K on the Ti site in TiRu in No. 221 was studied in RPBE on r2SCAN geometries (remark: not checked against measurements; may not be converged with the cell's size), where its solution energy (against bulk K and bulk Ti) equals 6.71 eV.
a single Ti interstitial in amorphous SiOₓ, x = 1.5 (q = +1, E$_F$ = E$_g$/2 above the VBM, average of the lowest-energy sites of all cells) was studied in PBEsol on r2SCAN geometries (remark: not checked against measurements; the glass is a bond-switching model; charge or spin leaves the guest in some cells; the glass settled further in some cells), where its solution energy (against bulk Ti) equals 2.08 eV and its solution energy (against a free Ti atom) equals -3.75 eV.
Ge on the C site in Ta$_2$C in No. 164 was studied in DFT-r2SCAN (remark: not checked against measurements), where its solution energy (against bulk Ge and diamond) equals 5.13 eV.
Within r2SCAN+rVV10 on r2SCAN geometries, a single interstitial Co atom in a-La$_2$O$_3$ (q = +2, E$_F$ = E$_g$/2 above the VBM, average of the lowest-energy sites of all cells) (remark: not checked against measurements; a learned potential made the glass; the glass settled further in some cells) is found to have a solution energy (against bulk Co) of 0.49 eV and a solution energy (against a free Co atom) of -4.40 eV.